Formula; Space group; Theory; Birefringence; Refractive index; experimental value
MgSiO₃ (magnesium metasilicate); C2/c; r²SCAN, of the electrons alone, at long wavelengths; 0.025; 1.620; "MgSiO3 (clinoenstatite): refractive index 1.66 (at 589 nm, single listed index); MgSiO3 (enstatite, Pbca): size of the birefringence 0.01 (at 589 nm)"
Ac₃CoO₆; Cmc2₁; HSE06, on the structure from r²SCAN, of the electrons alone, at long wavelengths; 0.080; 1.990; -
columbite-type magnesium metavanadate; -; r²SCAN, of the electrons alone, at long wavelengths; 0.246; 2.366; -
SrAu₂O₄; I4₁/a; r²SCAN, of the electrons alone, at long wavelengths; 0.349; 2.417; -
Zr₃GeO₈; I4̄2m; HSE06, of the electrons alone, at long wavelengths; 0.074; 2.118; -
La₃InO₆; Cmc2₁; r²SCAN, of the electrons alone, at long wavelengths; 0.060; 2.051; -
NdHfSbO6; P312; r²SCAN, of the electrons alone, at long wavelengths; 0.134; 1.955; -
Ta₂Mo₂O₁₁; R3̄m; r²SCAN, of the electrons alone, at long wavelengths; 0.143; 2.038; -
Ba₂LaSbO₆; R3̄; HSE06, of the electrons alone, at long wavelengths; 0.019; 1.958; -
La₂Si₃O₉; P6₃/m; HSE06, of the electrons alone, at long wavelengths; 0.021; 1.673; -
SrTa₂O₆ (strontium metatantalate); Pnma; HSE06, of the electrons alone, at long wavelengths; 0.157; 2.045; -
HfSnO₄; Cmmm; r²SCAN, of the electrons alone, at long wavelengths; 0.131; 2.044; -
AgBiO₂; P2₁/m; r²SCAN, of the electrons alone, at long wavelengths; 0.236; 2.419; -
Sc₆WO₁₂; R3̄; HSE06, of the electrons alone, at long wavelengths; 0.044; 2.098; -
Ca₃Mo₂O₇; Cmc2₁; PBEsol+U, on the structure from r²SCAN, of the electrons alone, at long wavelengths; 0.258; 2.417; -
orthorhombic calcium metatantalate; -; HSE06, of the electrons alone, at long wavelengths; 0.152; 2.059; -
Pb₄Hf₃TeO₁₃; R3m; r²SCAN, of the electrons alone, at long wavelengths; 0.014; 2.273; -
M-fergusonite samarium niobate; -; r²SCAN, of the electrons alone, at long wavelengths; 0.109; 2.110; -
perovskite neodymium chromite; -; HSE06, on the structure from r²SCAN, of the electrons alone, at long wavelengths; 0.025; 2.190; -
Cd₃SiO₅ (tricadmium silicate); P4/nmm; r²SCAN, of the electrons alone, at long wavelengths; 0.018; 2.007; -
orthorhombic lanthanum lutetium oxide; -; HSE06, of the electrons alone, at long wavelengths; 0.051; 2.016; -
BaNd2CoO5; Immm; HSE06, on the structure from r²SCAN, of the electrons alone, at long wavelengths; 0.029; 2.060; -